First-principles data

crystal & space group & functional & result \\
\hline
C$_{6}$H$_{7}$BrO$_{4}$ & P-1 & r2SCAN+rVV10 & hole effective mass at 9° from the normal to the ac plane 4.4 m0; hole mass 30° off [101] 11 m0; hole mass 6° off [10−1] 16 m0 \\
Tl2TeBr2Cl4 & I4/m & r2SCAN+rVV10 & hole effective mass in the ab plane 3.0 m0; effective mass of holes in the c direction 1.2 m0 \\